Formula  System  Method  Remark  Stable charge state across the band gap of monolayer WS₂ [e]
interstitial hydrogen close to the interface of a-HfO₂ on 1L WS₂  0.4 Å into the monolayer WS2 from interface 2, bonded to 1 O at charge +1, bonded to 1 Hf at charge -1  r2SCAN+rVV10  one site in one model; shallow levels aren't counted  1